Simulation summary

1. Ca3Pt4Ga2(010) (C2/m, #12), 8.5 Å thick film: TM mean density of states in a window of roughly ±0.2 eV centred on EF 0.510 states/eV per atom
2. AgCu9 (C2/m), (100) surface, 12.1 Å film: PBEsol surface energy per unit area 1.92 J m⁻²
3. K2PtH4 (P42/mnm): PBEsol calculated minimum direct energy gap 3.306 eV
4. Na3NbS2Se2 (Fmm2, #42), neutral Nb_Na center (14-fold site), 32-atom supercell, elemental reference states: HSE06 formation enthalpy 2.78 eV
5. CsCuSe (Cmcm), (100) surface, 10.9 Å film: PBEsol surface energy per unit area 0.27 J m⁻²
6. RbLi2BiCl6(11-20) (R-3, #148), 13.1 Å thick film: EV93 (remark: doubtful: the cells may differ in a second way, such as a distortion that only some of them made, so their differences needn't come from the stated change) conduction band minimum below the vacuum level 3.15 eV
7. Eu2O2S(11-20) (P-3m1, #164), 3.8 Å thick film: r²SCAN magnetic moment per atom 2.40 μB/atom
8. AgInGeSe4 (I-4, #82), neutral V_In center, 35-atom supercell: HSE06 calculated occupied-unoccupied gap 1.028 eV, total spin magnetic moment of the cell 1 Bohr magnetons, highest spin moment of any atom 0.286 Bohr magnetons